orthorhombic La2AuInTe5 (Cmc21, No. 36) was studied in r²SCAN+rVV10, where its mh* (∥ b) equals 0.41 m₀, its a-axis hole effective mass equals 1.2 m₀ and its mh* along c equals 2.5 m₀.
Within r2SCAN meta-GGA, Y2Ir3AuGa4 (P-4m2) is found to have a gallium 4s occupation number per atom of 1.1, a gallium 4s band centre (filled states only, Fermi level at zero) of -7.28 eV, a gallium 4p occupation number per atom of 2.2 and a gallium 4p band centre (filled states only, Fermi level at zero) of -3.73 eV.
Within r2SCAN meta-GGA, TbPd2Si2 (I4/mmm) is found to have a Tb 5d PDOS at EF (states/eV/Tb atom) of 0.57, a Pd 4d PDOS at EF (states/eV/Pd atom) of 0.31 and a Si 3p PDOS at EF (states/eV/Si atom) of 0.31.
Ba2La2Sb2O (I4/mmm) was studied in r²SCAN+rVV10, where its modulus of rigidity equals 24.4 GPa, its Young's modulus of elasticity equals 63.0 GPa, its transverse contraction ratio equals 0.29, its D_calc equals 5.96 g/cm³, its K equals 48.3 GPa and its A^U equals 0.52.